r2SCAN meta-GGA gives a (100) slab of hafnium ditelluride (HfTe2) (#227) (remark: on (100), nearest to Hf and Te) an E_ads(dissociated CH4, adjacent fragments, r2SCAN) of 1.17 eV.